Calculated properties

formula, space group, method, remark, result
CuGaSi2O6, R3, MACE-MPA-0 (machine-learned potential), -, elastic constant C44 12.07 GPa; highest zone-centre vibration of the computed cell 716.6 cm⁻¹; Poisson's ratio (Hill average) 0.382
Al1 Co5, P6̄2m, r²SCAN, doubtful, elastic constant C44 72.59 GPa; Poisson's ratio (Hill average) 0.327; longitudinal speed of sound in a polycrystal 6.174 km/s; transverse speed of sound in a polycrystal 3.132 km/s; elastic Debye temperature 468.6 K
Ga6 N1 Ti10, P3̄1m, PET-OMAD-S (machine-learned potential), -, elastic constant C44 80.37 GPa; Poisson's ratio (Hill average) 0.244
As3 In5 P2, I4̄m2, GGA-PBEsol, -, elastic constant C44 37.72 GPa; Poisson's ratio (Hill average) 0.294; Vickers hardness (empirical estimate) 4.291 GPa; longitudinal speed of sound in a polycrystal 4.296 km/s; transverse speed of sound in a polycrystal 2.319 km/s; elastic Debye temperature 256.7 K
Ga1 La3 Mn1 S7, P6₃, r²SCAN, not the ground state, elastic constant C44 36.02 GPa; largest spin moment on one atom 4.405 μB; Poisson's ratio (Hill average) 0.284; longitudinal speed of sound in a polycrystal 4.610 km/s; transverse speed of sound in a polycrystal 2.532 km/s; elastic Debye temperature 294.7 K
Co1 Mo1 Ti1 V1, P4mm, MACE-MPA-0 (machine-learned potential), -, elastic constant C44 43.34 GPa; Poisson's ratio (Hill average) 0.371; longitudinal speed of sound in a polycrystal 6.080 km/s; transverse speed of sound in a polycrystal 2.749 km/s; elastic Debye temperature 383.6 K
B2 Nb5 P1, I4/mcm, PET-OMat-S (machine-learned potential), -, elastic constant C44 155.4 GPa; Poisson's ratio (Hill average) 0.226
Pb8Bi4I3Br, R-3m, PET-MAD-S 1.6 (machine-learned potential), -, elastic constant C44 17.05 GPa; highest zone-centre vibration of the computed cell 99.40 cm⁻¹; energy of mixing from Pb2BiI and Pb2BiBr in the R-3m structure 3.507 meV/atom; Poisson's ratio (Hill average) 0.320; longitudinal speed of sound in a polycrystal 2.415 km/s; transverse speed of sound in a polycrystal 1.242 km/s
CdIn4Sb4S, R3m, SevenNet-0 (machine-learned potential), -, elastic constant C44 10.83 GPa; Poisson's ratio (Hill average) 0.357; longitudinal speed of sound in a polycrystal 3.154 km/s; transverse speed of sound in a polycrystal 1.489 km/s; elastic Debye temperature 153.1 K
Co3NiAl3, R3m, MEAM (force field), doubtful: it relaxed to a cell whose proportions differ from the given one's by over 8%, elastic constant C44 94.22 GPa; Poisson's ratio (Hill average) 0.346; longitudinal speed of sound in a polycrystal 6.178 km/s; transverse speed of sound in a polycrystal 2.999 km/s; elastic Debye temperature 426.9 K
Ag1 Cu4 Ni1, P3̄m1, EAM (force field), -, elastic constant C44 25.14 GPa; Poisson's ratio (Hill average) 0.385; longitudinal speed of sound in a polycrystal 4.160 km/s; transverse speed of sound in a polycrystal 1.796 km/s; elastic Debye temperature 257.9 K
Hf4 In5 Mg1, P4/mmm, PET-OMAD-S (machine-learned potential), doubtful: the cell is unstable against strain in DFT, elastic constant C44 18.75 GPa; Poisson's ratio (Hill average) 0.365; longitudinal speed of sound in a polycrystal 3.322 km/s; transverse speed of sound in a polycrystal 1.530 km/s; elastic Debye temperature 185.9 K
Ni2 Se3 Sn1, P3̄m1, SevenNet-l3i5 (machine-learned potential), -, elastic constant C44 8.62 GPa; Poisson's ratio (Hill average) 0.332; longitudinal speed of sound in a polycrystal 2.824 km/s; transverse speed of sound in a polycrystal 1.416 km/s; elastic Debye temperature 173.0 K
Hg5 S2 Te3, I4̄m2, DFT-LDA, -, elastic constant C44 15.69 GPa; Poisson's ratio (Hill average) 0.385; longitudinal speed of sound in a polycrystal 2.958 km/s; transverse speed of sound in a polycrystal 1.279 km/s; elastic Debye temperature 138.3 K
C2 Ga1 Mn4 Zn1, P6̄m2, r²SCAN, doubtful, elastic constant C44 98.98 GPa; Poisson's ratio (Hill average) 0.217; longitudinal speed of sound in a polycrystal 6.266 km/s; transverse speed of sound in a polycrystal 3.768 km/s; elastic Debye temperature 553.2 K
Ge2 Ti3 Zr1, Fmm2, PET-OMAD-S (machine-learned potential), -, elastic constant C44 66.96 GPa; Poisson's ratio (Hill average) 0.303
Os1 Rh4, C2/m, SevenNet-0 (machine-learned potential), -, elastic constant C44 48.77 GPa; Poisson's ratio (Hill average) 0.394; longitudinal speed of sound in a polycrystal 4.951 km/s; transverse speed of sound in a polycrystal 2.072 km/s; elastic Debye temperature 287.1 K
Ag1 Al2 Cu1 Te4, I4̄2m, MACE-MPA-0 (machine-learned potential), -, elastic constant C44 22.15 GPa; Poisson's ratio (Hill average) 0.326; longitudinal speed of sound in a polycrystal 3.595 km/s; transverse speed of sound in a polycrystal 1.826 km/s; elastic Debye temperature 196.4 K
Sc5 Se4 Si1, I4/m, PET-MAD-S 1.6 (machine-learned potential), -, elastic constant C44 41.93 GPa; Poisson's ratio (Hill average) 0.228; longitudinal speed of sound in a polycrystal 5.705 km/s; transverse speed of sound in a polycrystal 3.386 km/s; elastic Debye temperature 407.8 K
Al5 Ni2 Ta1, I4/mmm, PET-OMat-S (machine-learned potential), -, elastic constant C44 99.21 GPa; Poisson's ratio (Hill average) 0.266; longitudinal speed of sound in a polycrystal 6.090 km/s; transverse speed of sound in a polycrystal 3.437 km/s; elastic Debye temperature 471.9 K
BaPtGa2, R-3m, SevenNet-l3i5 (machine-learned potential), -, elastic constant C44 14.89 GPa; Poisson's ratio (Hill average) 0.372; longitudinal speed of sound in a polycrystal 3.266 km/s; transverse speed of sound in a polycrystal 1.474 km/s; elastic Debye temperature 170.1 K
Al8 La1 Mg3, P3m1, PET-OMat-S (machine-learned potential), -, elastic constant C44 25.04 GPa; Poisson's ratio (Hill average) 0.345
C1 Sb1 Ti2, R3̄m, SevenNet-l3i5 (machine-learned potential), -, elastic constant C44 30.04 GPa; Poisson's ratio (Hill average) 0.352; longitudinal speed of sound in a polycrystal 5.439 km/s; transverse speed of sound in a polycrystal 2.602 km/s; elastic Debye temperature 352.7 K
Pt2 Si1 Sn1 Zr2, R3m, MACE-MPA-0 (machine-learned potential), -, elastic constant C44 53.30 GPa; Poisson's ratio (Hill average) 0.339; longitudinal speed of sound in a polycrystal 4.867 km/s; transverse speed of sound in a polycrystal 2.404 km/s; elastic Debye temperature 293.4 K